crystal & space group & system & method & remark & result \\
\hline
AuF$_{6}$NO$_{2}$ & P2/m & under 0.5 GPa & rVV10 & - & frequency of the lowest Γ-point optical mode (negative values denote imaginary frequencies) 27.53 cm⁻¹ \\
Au$_{2}$CdS$_{4}$Si & Pmn2$_{1}$ & - & PET-MAD-S 1.6 (machine-learned potential) & - & K$_{0}$ 27 GPa \\
SO$_{2}$Cl$_{2}$ (sulfuryl chloride) & Fdd2 & - & DD-r2SCANH & - & calculated band gap E$_{g}$ 8.01 eV \\
Cu$_{3}$InSb$_{2}$ & I4/mmm & - & r2SCAN+rVV10 & - & D(E) averaged from about 0.2 eV below to about 0.2 eV above E$_{F}$ 0.370 states/eV per atom \\
GeSi$_{4}$Sn$_{3}$ & Cm & -1% [100] uniaxial strain & GGA-PBEsol & - & average volume per atom 25.2 Å³/atom \\
AgAlIn2 & Amm2 & - & GGA-PBEsol & - & frequency of the lowest Γ-point optical mode (negative values denote imaginary frequencies) 66.27 cm⁻¹ \\
SrGaH5 & F-43m & - & HSE & - & average volume per atom 10.8 Å³/atom \\
CsLaS$_{2}$ & R$\bar{3}$m & - & r²SCAN & - & frequency of the lowest Γ-point optical mode (negative values denote imaginary frequencies) 54.73 cm⁻¹; average κ$_{L}$ at 300 K 2.910 W m⁻¹ K⁻¹; κ$_{lat}$ ⊥ c at 300 K 3.329 W m⁻¹ K⁻¹; c-axis κ$_{lat}$ at 300 K 2.072 W m⁻¹ K⁻¹; lattice thermal conductivity (κ$_{xx}$ + κ$_{yy}$ + κ$_{zz}$)/3 at 300 K with one isotope per element 2.915 W m⁻¹ K⁻¹ \\
Au$_{2}$V & Cmcm & - & PBEsol+DMFT & - & maximum PM-phase persistent d-shell moment 2.308 μB; max. instantaneous d moment 2.784 μB \\
AsBa & P$\bar{6}$m2 & at the lattice parameters of BaSb & r²SCAN & - & frequency of the lowest Γ-point optical mode (negative values denote imaginary frequencies) 49.78 cm⁻¹ \\
Br$_{6}$Cs$_{2}$MgSr & Fm$\bar{3}$m & - & GGA-PBEsol & doubtful & hole conductivity effective mass (directional harmonic mean) 1.290 m_e \\
CdCu$_{4}$O$_{6}$Sr & Pmm2 & +1.2% biaxial strain parallel to (001) & HSE & - & average volume per atom 12.8 Å³/atom \\
SrBiAsO6 & P312 & +2.4% biaxial strain in the (0001) plane, other dimensions held & DSH & - & calculated band gap E$_{g}$ 4.28 eV \\
TaCu5 & P4/mmm & - & r²SCAN & - & out-of-plane (c-axis) ρλ product 12.22 10⁻¹⁶ Ω m² \\
CGeSi$_{2}$ & P$\bar{4}$m2 & -1.5% [100] uniaxial strain & optB88-vdW & - & D(E) averaged from about 0.2 eV below to about 0.2 eV above E$_{F}$ 0.063 states/eV per atom \\
AgCaCdLa & P4mm & - & PET-OMat-S (machine-learned potential) & - & K$_{0}$ 37 GPa \\
AlCo$_{4}$Ga$_{3}$Y$_{2}$ & Amm2 & - & r2SCAN+rVV10 & - & formation energy -0.36 eV per atom \\
GaAlSTe2 & Cc & - & r²SCAN & - & mean bond length at the Te site for 3-fold coordination 2.661 angstrom \\
AgPSnS4 & Imma & - & r²SCAN & - & average volume per atom 21.2 Å³/atom \\
Ga5Sb2As3 & Cm & - & GGA-PBEsol & - & formation energy -0.22 eV per atom \\
Ag$_{2}$Fe$_{2}$SeTe$_{3}$ & C2 & - & MACE-MPA-0 (machine-learned potential) & not the ground state & modulus of rigidity (Hill average) 10.99 GPa; VRH-averaged elastic modulus E 30.26 GPa; Poisson's ratio (Hill) 0.377; v$_{L}$ (polycrystal) 3.106 km/s; v$_{t}$ (polycrystal) 1.381 km/s; elastic Debye temperature θ$_{D}$ 152.0 K \\
Pb$_{3}$Te$_{5}$Zn$_{2}$ & I$\bar{4}$m2 & - & BLYP & - & average volume per atom 43.8 Å³/atom \\
Cu$_{2}$Se$_{5}$Y$_{2}$Zn & Cm & at the lattice parameters of Cu$_{2}$ZnIn$_{2}$Se$_{5}$ & HSE & - & calculated E$_{g}$ (direct) 1.684 eV \\
Ti2ZrVGe2 & P-4m2 & - & r²SCAN & without LO-TO splitting & highest optical phonon frequency at Γ 329 cm⁻¹ \\